According to HSE06, wurtzite AlN with Ca on 16.7% of the cation sites and Ta on 8.33% of the cation sites (stress-free, one quasi-random Al36Ca8Ta4N48 cell, single domain) (remark: the same calculation in r2SCAN+rVV10 missed its lab check) has a piezoelectric strain constant d33 of 10.1 pm/V, a piezoelectric strain constant d31 of -4.0 pm/V, a piezoelectric strain constant d15 of -4.4 pm/V and a d33,f piezo coefficient of a clamped thin film (c-axis direction) of 6.50 pm/V.
According to r2SCAN+rVV10, polar orthorhombic (Pca21) ZrO2 with Sr on 6.25% of the cation sites and compensating vacancies on 3.12% of the O sites (stress-free, one quasi-random Zr30Sr2O62 cell, single domain, axis 1 the long one and 3 along the polarization as counted from fluorite) (remark: not checked against measurements) has a piezoelectric strain constant d33 of -2.8 pm/V, a piezoelectric strain constant d31 of -0.7 pm/V, a piezoelectric strain constant d32 of -5.1 pm/V, a piezoelectric strain constant d15 of -4.1 pm/V, a piezoelectric strain constant d24 of 6.9 pm/V and a d33,f piezo coefficient of a clamped thin film (c-axis direction) of -4.72 pm/V.
According to LDA, wurtzite ZnO with Na on 16.7% of the cation sites and Ga on 16.7% of the cation sites (stress-free, one quasi-random Zn32Na8Ga8O48 cell, single domain) (remark: the same calculation in r2SCAN+rVV10 missed its lab check; the gap is narrow, which makes responses unsure) has a piezoelectric strain constant d33 of 14.1 pm/V, a piezoelectric strain constant d31 of -6.7 pm/V, a piezoelectric strain constant d15 of -13.6 pm/V and a d33,f piezo coefficient of a clamped thin film (c-axis direction) of 6.81 pm/V.
At the r2SCAN level, wurtzite AlN alloyed with Zn and Zr at 25% and 25% of the cation sites, respectively (zero stress, one Al₂₄Zn₁₂Zr₁₂N₄₈ special quasirandom structure (SQS), single-domain) (remark: the same calculation in r2SCAN+rVV10 missed its lab check) shows a piezoelectric strain constant d33 of 22.3 pm/V, a piezoelectric strain constant d31 of -8.0 pm/V, a piezoelectric strain constant d15 of -3.3 pm/V and a d33,f piezo coefficient of a clamped thin film (c-axis direction) of 12.92 pm/V.
According to LDA, polar orthorhombic (Pca21) HfO2 with Pb on 6.25% of the cation sites and compensating vacancies on 3.12% of the O sites (stress-free, one quasi-random Hf30Pb2O62 cell, single domain, axis 1 the long one and 3 along the polarization as counted from fluorite) (remark: not checked against measurements) has a piezoelectric strain constant d33 of -2.4 pm/V, a piezoelectric strain constant d31 of -1.7 pm/V, a piezoelectric strain constant d32 of -2.9 pm/V, a piezoelectric strain constant d15 of -1.7 pm/V, a piezoelectric strain constant d24 of 6.8 pm/V and a d33,f piezo coefficient of a clamped thin film (c-axis direction) of -3.94 pm/V.
At the LDA level, polar orthorhombic HfO₂ whose cation sites are 6.25% Gd and 6.25% Sc, with 3.12% of the O sites vacant to compensate (σ = 0, Hf₂₈Gd₂Sc₂O₆₂ SQS (one configuration), monodomain, direction 1 = longest axis, direction 3 = +P defined from the fluorite structure) (remark: not checked against measurements) shows a piezoelectric strain constant d33 of -2.4 pm/V, a piezoelectric strain constant d31 of 0.2 pm/V, a piezoelectric strain constant d32 of -2.3 pm/V, a piezoelectric strain constant d15 of 0.2 pm/V, a piezoelectric strain constant d24 of 8.5 pm/V and a d33,f piezo coefficient of a clamped thin film (c-axis direction) of -3.12 pm/V.
At the PBEsol level, wz-AlN with a cation-site Gd concentration of 16.7% (zero stress, one Al₄₀Gd₈N₄₈ special quasirandom structure (SQS), single-domain) (remark: the same calculation in r2SCAN+rVV10 missed its lab check) shows a piezoelectric strain constant d33 of 9.7 pm/V, a piezoelectric strain constant d31 of -4.3 pm/V, a piezoelectric strain constant d15 of -4.9 pm/V and a d33,f piezo coefficient of a clamped thin film (c-axis direction) of 6.17 pm/V.
According to r2SCAN, wurtzite Ga0.75Sc0.25N with Lu on 8.33% of the cation sites (stress-free, one quasi-random Ga32Sc12Lu4N48 cell, single domain) (remark: the same calculation in r2SCAN+rVV10 missed its lab check) has a piezoelectric strain constant d33 of 13.1 pm/V, a piezoelectric strain constant d31 of -5.0 pm/V, a piezoelectric strain constant d15 of -3.1 pm/V and a d33,f piezo coefficient of a clamped thin film (c-axis direction) of 7.87 pm/V.